We ran DFT-r2SCAN on the Va$_\text{O}$–Zn$_\text{Cu}$ complex in cuprite cuprous oxide (charge +1, atom: Cu with 1 O at 1.93 Å, 2 Cu at 2.42 to 2.43 Å and 1 Zn at 2.48 Å, 1.5 Å from the defect) and found that its ground-state Bader charge of Cu is 0.26 e and its Δq$_{Bader}$(Cu) relative to the pristine bulk is -0.29 e.
We ran r2SCAN on r2SCAN+rVV10 geometries on a surface Cu atom (bonded to 8 Cu, and to C and Co of the adsorbate; level with the adsorbate-free surface's top heavy atom) beside the adsorbed product of the step CoCp(CO)2 → Co(C5H5)(CO)* + CO* on clean Cu(100) (adsorbed at an areal density of 0.99/nm²) (remark: the product may have lower forms) and found that its ground-state Bader charge of Cu is 0.10 e and its Bader charge on Cu in the core-hole state, including the charge of the hole is 0.58 e.
When vacancy-assisted Cu migration in IrAl [Pm$\bar{3}$m, no. 221] (substituting for Ir, as a complex with a vacant Ir site) is calculated with DFT-r2SCAN, the QTAIM (Bader) net atomic charge of Cu at the saddle point is -0.90 e, the magnetic moment of Cu at the transition state is 0 μ_B, the relaxation volume at the saddle point is 0.9 Å^3, the shortest Cu–Al separation in the transition-state geometry is 2.32 Å and the shortest Cu–Ir separation in the transition-state geometry is 2.72 Å.
We ran DFT-r2SCAN on the Cu$_\text{i}$–S$_\text{O}$ complex in monoclinic hafnium oxide (charge +1, on the O site with 3 Hf at 2.04 to 2.14 Å, atom: Cu with 4 O at 1.99 to 2.56 Å, 1 S at 2.20 Å and 3 Hf at 2.60 to 2.78 Å, part of the defect) and found that its ground-state Bader charge of Cu is 0.57 e.